- Fr2AmCl8 in C2/m, #12: r2SCAN+rVV10 electron mass (at 17° from the normal to the bc plane) 10 m_e
- Bi2FeF8 in C2/m: r2SCAN+U electron mass (at 23° from [10−1]) 0.82 m_e, electron mass (along b) 1.8 m_e, electron mass (at 18° from [101]) 2.0 m_e
- ZnB9N in R-3m, #166: r²SCAN electron mass (in the ab plane) 0.31 m_e, electron mass (along c) 0.26 m_e
- Rb2DyErSe4 in P2/m, #10: r2SCAN+rVV10 electron mass (along b) 0.46 m_e, electron mass (at 3° from a) 0.47 m_e, electron mass (at 3° from the normal to the ab plane) 0.68 m_e